Calculations on the reaction O-Si(OMe)3* + H2O → O-Si(OH)(OMe)2* + MeOH (co-reactant's ligand exchange; following O-H* + Si(OMe)4 → O-Si(OMe)3* + MeOH; the grafted Si is bonded to one O of the surface) on α-cristobalite SiO2(101) with 4.9 single silanols per nm² (1.63 nm² cell) with transition-state theory on HSE06-D3(BJ)//r2SCAN+rVV10 with a ωB97M-V cluster correction (remark: r2SCAN+rVV10 missed its lab check on barriers; a higher saddle may lie on the way) yield a log10 of the rate constant (s⁻¹) for reaction from the adsorbed state at 300 °C of -0.7 and a log10 of the rate constant (s⁻¹) for reaction from the adsorbed state at 400 °C of 0.9.
Calculations on MoI4(ads) → MoI3(ads) + I(ads) on Mo(110) at a Si precoverage of 10.7 nm⁻² (1.12 nm² cell) with optB88-vdW//rev-vdW-DF2 (remark: the same calculation in rev-vdW-DF2 missed its lab check on clean surfaces' barriers; an adsorbed state may be short-lived) yield an activation energy (E_a) relative to the adsorbed reactant state of 0.04 eV.
With r²SCAN, we obtain for dinickel silicide (Pnma) (Co2Si-type structure, axes b < a < c) a Bader charge of Ni (on the site beside 5 Si and 8 Ni, the lower of its 2 distinct values) of -0.39 e, a Bader charge of Ni (on the site beside 5 Si and 8 Ni, the higher of its 2 distinct values) of -0.20 e and a net Bader charge of Si on the site with 10 Ni nearest neighbors of 0.59 e.
With r2SCAN ΔSCF on r2SCAN+rVV10 geometries, we obtain for a C atom (in C2H7NSi; bonded to 3 H and N; one of 2 alike) of the adsorbed product of the step O-H* + O-SiH(NMe2)2* → (O)2SiH(NMe2)* + HNMe2 (earlier: SiH(NMe2)3 binds at O-H and loses NMe2 as HNMe2) on amorphous InGaZnO4 surface with OH at an areal density of 6.9 nm⁻² (coverage 0.86 per nm²) (remark: not checked against measurements; one small patch, and a learned potential made the glass; the surface is metastable, as it has a lower form; the product may have lower forms) a C 1s core-level shift relative to C bonded to 3 H and N in gas-phase SiH(NMe2)3 of -0.67 eV, an initial-state contribution to the C 1s core-level shift relative to C bonded to 3 H and N in gas-phase SiH(NMe2)3 of 0.22 eV and a screening contribution to the C 1s binding-energy shift relative to C bonded to 3 H and N in tris(dimethylamino)silane vapour of -0.89 eV.
Calculations on an In atom (bonded to 5 O at 2.00 to 2.24 Å) in amorphous phase of In-Ga-Zn-O with 3:2:1 cation stoichiometry (defect-free, quenched sample 6) with r2SCAN with semicore states (remark: such values missed their lab check, which had only other elements; a learned potential made the glass) yield a nuclear quadrupole interaction constant C_Q(¹¹⁵In) of -369 MHz.
With HSE06 on r2SCAN+rVV10 geometries, we obtain for wurtzite AlN with Mg on 8.33% of the cation sites and Hf on 8.33% of the cation sites ((0001) film at -2% biaxial strain, one quasi-random Al40Mg4Hf4N48 cell, lowest unconstrained path found for polarization reversal in 48 formula units) (remark: not checked against measurements) a polarization reversal barrier of 89.9 meV per formula unit.
Calculations on a C atom (bonded to 2 O and C) of intact adsorbed acetic acid on partially F-terminated AlN(0001) (three F to every four top Al atoms) (coverage 1.00 per nm²) with r2SCAN ΔSCF on r2SCAN+rVV10 geometries (remark: not checked against measurements; the slab has an unscreened polarization field; a bond of the surface opens; less sure, as electrons probably drifted into a level that the hole pulls down) yield a C 1s CLS vs. the C site with 2 O and one C as bonded neighbors in gas-phase AcOH of 1.40 eV and a final-state contribution to the C 1s core-level shift relative to C bonded to 2 O and C in gas-phase AcOH of -2.09 eV.
With RPBE//rev-vdW-DF2, we obtain for AlH3(N(CH3)3) adsorbed on Al/Sc-terminated Al3Sc(111) precovered with 2.5 acac per nm² (2.03 nm² cell, acac: acetylacetonate) (remark: the same calculation in rev-vdW-DF2 missed its lab check on clean surfaces; it may split as it lands) an adsorbate binding energy (negative = attractive) of 0.58 eV.
Calculations on the Σ3 (111) symmetric tilt grain boundary about the [1-10] axis in CsCl-type NiAl, with Ta substituting for Al (1.76 solute atoms per nm²) with PBEsol + Landauer transport (remark: the same calculation in r2SCAN missed its lab check on pure metals' clean boundaries; may not be converged) yield a solute contribution to the specific grain boundary resistance of 0.547 fΩ m², an AR of 1.23 fΩ m², an average probability of electron reflection of 57.1 % and an areal Landauer conductance of 0.4655 ×10¹⁵ S/m².
Calculations on an O atom (bonded to 3 In and 1 Zn; 2.49 Å from the defect) at an O vacancy with one H 4.2 Å away (charge -1; as H on metal; the missing O was bonded to 1 In and 2 Ga; the metals nearest to the vacant site are Zn at 1.7 Å, In at 1.8 Å, In at 2.3 Å, In at 2.4 Å and Ga at 3.5 Å) in amorphous phase of In-Ga-Zn-O with 4:1:1 cation stoichiometry with r²SCAN (remark: not checked against measurements; a learned potential made the glass; metals trap two of the electrons, and in HSE06 such forms are almost never as stable as charge +1; without the cell's charged background, about 0.2 eV higher per unit of positive charge; with the core hole its sign may differ) yield an initial-state ΔBE(O 1s) vs. the O mean in the defect-free film of 0.36 eV and an initial-state contribution to the O 1s binding energy shift, referenced to the same atom with no defect present of 0.26 eV.
With rev-vdW-DF2, we obtain for an ordered monolayer of the amine C10H6F17N (R-NH2 → RNH2*, R = 1H,1H,2H,2H-perfluorodecyl) on bare Re(0001) substrate (2.54 molecules per nm², 1 per cell) (remark: this kind of calculation missed its lab check; such tilts were far too large) a polar angle of the tail axis measured from the substrate normal of 52 °.
Calculations on Cl on O's site in amorphous In-Ga oxide (In:Ga = 1:2) (at an O site originally bonded to Ga at 1.94 Å, Ga at 1.97 Å, In at 2.19 Å) with r²SCAN (remark: a learned potential made the glass; not checked against measurements; one site in one model) yield an energy of the oxygen vacancy filling reaction with half a molecule of Cl2 (defect charge +2 unfilled and +1 filled, Fermi level at the conduction band minimum, negative if favoured) of -1.40 eV.
With PBEsol ΔSCF on r2SCAN geometries, we obtain for the calcium-gallium pair (Ca_Ga–Ga_i) in β-gallia (charge +2, on the Ga site with 4 O at 1.84 to 1.87 Å and the Ga site with 6 O at 1.94 to 2.07 Å, atom: Ca with 7 O at 2.05 to 2.59 Å, part of the defect) (remark: such values missed their lab check, which had only other elements) a Ca 2p core-level binding energy shift relative to substitutional Ca on the Ga site in charge state -1 of 1.47 eV.
With r²SCAN, we obtain for a Ga atom (bonded to 4 O; 2.40 Å from the defect) at interstitial H (charge -1; as a hydroxyl; nearest metals Zn at 2.4 Å, Ga at 2.4 Å, Zn at 2.5 Å, Zn at 2.6 Å and Ga at 2.6 Å) in amorphous phase of In-Ga-Zn-O with 1:3:6 cation stoichiometry (remark: not checked against measurements; a learned potential made the glass; metals trap two of the electrons, and in HSE06 such forms are almost never as stable as charge +1; includes a lasting rearrangement of the glass; without the cell's charged background, about 0.2 eV higher per unit of positive charge; with the core hole its sign may differ) an initial-state ΔBE(Ga 1s) vs. the Ga mean in the defect-free film of -0.14 eV and an initial-state contribution to the Ga 1s binding energy shift, referenced to the same atom with no defect present of 0.05 eV.
With r2SCAN with HSE06 band edges, we obtain for hafnium-site nickel (NiHf) in hafnium dioxide (P42/nmc) (remark: less sure for a partly filled d or f shell; the host's gap may be too narrow; this method missed its lab check) a (4+/5+) level relative to the valence band maximum of 1.43 eV, a (4+/5+) level's depth below the conduction band minimum of 4.93 eV, a (-/4+) level relative to the valence band maximum of 1.59 eV, a (-/4+) level's depth below the conduction band minimum of 4.78 eV, a (2-/-) level relative to the valence band maximum of 2.10 eV and a (2-/-) level's depth below the conduction band minimum of 4.27 eV.
Calculations on CH2CH2I(a) → C2H4(a) + I(a) on the Ru(0001) facet with harmonic transition-state theory on rev-vdW-DF2 (remark: this method missed its lab check on barriers; no saddle, as the path falls straight to the products; a reactant or product has no intact minimum) yield a log₁₀(k_−1/s⁻¹), reverse step, per site with θ = 1 for each reacting adsorbate, T = 300 °C of -7.3.
With ωB97X-D3(BJ), we obtain for the transition state of the gas-phase protolysis Sc(Me-amd)Cp2 + N2H4 → Sc(Me-amd)(NH2NH)Cp + CpH (singlet path; Me-amd: N,N'-dimethylacetamidinate) a bond-breaking Sc···C distance of 2.90 Å, a Sc-C Mayer bond order (breaking bond) of 0.39, a bond-breaking H···N distance of 1.48 Å, a H-N Mayer bond order (breaking bond) of 0.25, an incipient Sc–N bond distance of 2.12 Å and a MBO of the forming Sc–N bond of 1.05.
With PBE0-D4//rev-vdW-DF2, we obtain for solid C6H18AsCl2NSi2 (SMILES C[Si](C)(C)N([As](Cl)Cl)[Si](C)(C)C) (molecular crystal, space group P-1, 2 formula units per primitive cell) (remark: the same calculation in rev-vdW-DF2 missed its lab check on differences between like compounds) a static sublimation energy without vibrational contributions of 88.0 kJ mol⁻¹, a molar enthalpy of sublimation at T = 298 K of 84.4 kJ mol⁻¹ and a D4 contribution to ΔE_sub (static) of 95.5 kJ mol⁻¹.
Calculations on the aqueous cleavage of the Sn-O bond of Sn(CH3)(OH)2-OSn(OH)2CH3 (a cluster model of a tin-oxo resist) by HCl (3 further explicit waters, etchant at 1 mol/L, its parts already together, a path on which the metal first binds the new group) with LC-ωPBE-D3(BJ)/SMD//B3LYP-D4 (remark: this method missed its lab check; the vibrations don't confirm a saddle; the metal has fewer neighbors than in many solids, so may react far more easily than its film; the metal may hold too few waters; ωB97M-V's barriers on metals are below measured ones; forms with a further bridge, which can be much lower, were left out) yield a largest free energy barrier at 25 °C measured from the reactants or any preceding minimum of 16.3 kJ mol⁻¹ and a log10 of the Eyring rate constant per bond (s⁻¹) at 25 °C and 1 M preassociated etchant of 9.9.
With r2SCAN+rVV10, we obtain for the reaction N-H* + In(acac)3 → N-In(acac)2* + Hacac (first ligand exchange) on β-Si3N4(0001) (NH2: 6.0/nm², NH: 6.0/nm²) (1.50 nm² cell) a highest occupied level of the slab relative to the vacuum level before the reaction of -4.24 eV, a slab LUMO energy relative to vacuum before the reaction step of -0.54 eV, a highest occupied level of the slab relative to the vacuum level after the reaction and removal of any gaseous product of -3.82 eV and an energy of the slab's lowest unoccupied state relative to the vacuum level after reaction and removal of any gas-phase product of -1.93 eV.
Calculations on the band of the Si-O stretch of OH bonded to Si (2 modes per cell) at the reacting site before the step O-H* + O-MoO2Cl* → (O)2MoO2* + HCl (earlier: MoO2Cl2 binds at O-H and loses Cl as HCl) on Si(100)-(2×1):H,OH (one of each per dimer, OH at the same end of every dimer in a row) (1.2 nm² cell) with GGA-PBEsol (remark: another conformer than in r2SCAN+rVV10) yield a mean bond distance of the stretching bonds of 1.665 Å.
With r²SCAN, we obtain for a Ga atom (bonded to 4 O; 3.00 Å from the defect) at an O vacancy (charge +2; the missing O was bonded to 3 Ga; nearest metals Ga at 2.3 Å, Ga at 2.3 Å, Ga at 2.9 Å, Ga at 3.0 Å and Zn at 3.3 Å) in amorphous Ga-Zn-O with Ga:Zn = 5:1 (remark: such values missed their lab check; a learned potential made the glass; includes a lasting rearrangement of the glass) a ⁷¹Ga quadrupolar coupling constant C_Q of -16.0 MHz and a η (EFG) of 0.81.
With harmonic transition-state theory on RPBE//rev-vdW-DF2, we obtain for the reaction CH3CH2OH* → CH3CHOH* + H* on Rh(111) precovered with 9.9 F per nm² (1.01 nm² cell) a log10 of the rate constant of the forward reaction in s⁻¹ at 200 °C of -0.8, a log10 of the rate constant of the forward reaction in s⁻¹ at 300 °C of 1.5 and a log10 of the rate constant of the forward reaction in s⁻¹ at 400 °C of 3.2.
Calculations on a Ga atom (bonded to 5 O; 3.98 Å from the defect) at an O vacancy (charge 0; the missing O was bonded to 3 In and 1 Ga; nearest metals In at 2.0 Å, In at 2.1 Å, In at 2.1 Å, Ga at 2.3 Å and Ga at 4.0 Å) in amorphous In-Ga oxide (In:Ga = 2:1) with r²SCAN (remark: such values missed their lab check; a learned potential made the glass; it may ionize in a larger cell) yield a ⁷¹Ga quadrupolar coupling constant C_Q of 15.6 MHz and a η (EFG) of 0.62.